Computed values

Pd2Ti, thin (001)-oriented layer, film thickness ~9 Å by r²SCAN → electron work function 4.6 eV
AgGa7 (Fm-3m), neutral H interstitial, 32-atom cell, Ag-rich by PET-OMat-S (machine-learned potential) → ΔE_f 0.7 eV
ScHfRuCo (F-43m), (110) surface, 8.9 Å film by r²SCAN → electron work function 4.2 eV
O5Sc2Sr3Te (No. 123) by PBEsol → bulk modulus B 89 GPa